Calculated properties

Compound & Space group & System & Theory & Remark & Result \\
\hline
monoclinic PtSnO$_{4}$ & P2/m & spin polarisation off & DFT-r2SCAN & - & calculated minimum direct band gap 0.46 eV \\
rhombohedral Tl$_{3}$Er$_{7}$In$_{6}$O$_{24}$ & R$\bar{3}$ & - & DFT-r2SCAN & 4f moments left out & magnetic moment per atom 0.00 Bohr magnetons per atom \\
monoclinic TaGeAs & C2/m & - & Meep, on r2SCAN & - & wire-grid polarisation extinction ratio for 365 nm light 41.4 dB; TM transmittance of the wire-grid polarizer at 365 nm 62 % \\
Li2AgSb & F-43m & - & r2SCAN, for its lowest face & - & γ$_{s}$ 0.50 J/m2 \\